DFT results

1. In6O7Si2 in P-3, no. 147: r2SCAN attenuation length at a wavelength of 30.4 nm from time-dependent DFT 20.7 nm, attenuation length at a wavelength of 58.4 nm from time-dependent DFT 14.2 nm, TDDFT reflectance at 30.4 nm 0.36 %, TDDFT reflectance at 58.4 nm 3.51 %
2. Li3Nb6O11 in P-3m1: r2SCAN attenuation length at a wavelength of 30.4 nm from time-dependent DFT 7.2 nm, attenuation length at a wavelength of 58.4 nm from time-dependent DFT 7.9 nm, TDDFT reflectance at 30.4 nm 3 %, TDDFT reflectance at 58.4 nm 9.6 %
3. LuMoO4 in C2/c, no. 15: r2SCAN attenuation length at a wavelength of 30.4 nm from time-dependent DFT 7.5 nm, attenuation length at a wavelength of 58.4 nm from time-dependent DFT 8.8 nm, TDDFT reflectance at 30.4 nm 3.63 %, TDDFT reflectance at 58.4 nm 6.3 %
4. CaV4S8 in F-43m: r2SCAN attenuation length at a wavelength of 30.4 nm from time-dependent DFT 48.0 nm, attenuation length at a wavelength of 58.4 nm from time-dependent DFT 12.1 nm, TDDFT reflectance at 30.4 nm 0.26 %, TDDFT reflectance at 58.4 nm 14.9 %
5. SrIr3B2 in P6/mmm: r2SCAN attenuation length at a wavelength of 30.4 nm from time-dependent DFT 15.5 nm, attenuation length at a wavelength of 58.4 nm from time-dependent DFT 5.3 nm, TDDFT reflectance at 30.4 nm 2.14 %, TDDFT reflectance at 58.4 nm 20.5 %
6. Co2MgMn2O8 in Imm2, no. 44: r2SCAN attenuation length at a wavelength of 30.4 nm from time-dependent DFT 11.7 nm, attenuation length at a wavelength of 58.4 nm from time-dependent DFT 6.8 nm, TDDFT reflectance at 30.4 nm 1.43 %, TDDFT reflectance at 58.4 nm 10.3 %
7. Ba7Ir6O19 in C2/m, no. 12: r2SCAN attenuation length at a wavelength of 30.4 nm from time-dependent DFT 17.3 nm, attenuation length at a wavelength of 58.4 nm from time-dependent DFT 5.1 nm, TDDFT reflectance at 30.4 nm 1.74 %, TDDFT reflectance at 58.4 nm 15.1 %
8. CsCl-type MgY: r2SCAN attenuation length at a wavelength of 30.4 nm from time-dependent DFT 18.5 nm, attenuation length at a wavelength of 58.4 nm from time-dependent DFT 237.9 nm, TDDFT reflectance at 30.4 nm 0.94 %, TDDFT reflectance at 58.4 nm 0.00 %, attenuation length at λ = 30.4 nm normalized to its value at λ = 58.4 nm 0.078
9. GeSe8V4 in I-4m2, no. 119: r2SCAN attenuation length at a wavelength of 30.4 nm from time-dependent DFT 92.1 nm, attenuation length at a wavelength of 58.4 nm from time-dependent DFT 17.5 nm, TDDFT reflectance at 30.4 nm 0.10 %, TDDFT reflectance at 58.4 nm 10.9 %
10. cubic double perovskite strontium ferromolybdate: r2SCAN attenuation length at a wavelength of 30.4 nm from time-dependent DFT 11.5 nm, attenuation length at a wavelength of 58.4 nm from time-dependent DFT 8.2 nm, TDDFT reflectance at 30.4 nm 1.69 %, TDDFT reflectance at 58.4 nm 7 %
11. CsCl-type GdAl in Pm-3m: r2SCAN attenuation length at a wavelength of 30.4 nm from time-dependent DFT 24.3 nm, attenuation length at a wavelength of 58.4 nm from time-dependent DFT 37.1 nm, TDDFT reflectance at 30.4 nm 0.77 %, TDDFT reflectance at 58.4 nm 0.40 %
12. MgIrO4 in P21/c: r2SCAN attenuation length at a wavelength of 30.4 nm from time-dependent DFT 15.1 nm, attenuation length at a wavelength of 58.4 nm from time-dependent DFT 6.7 nm, TDDFT reflectance at 30.4 nm 1.12 %, TDDFT reflectance at 58.4 nm 13.2 %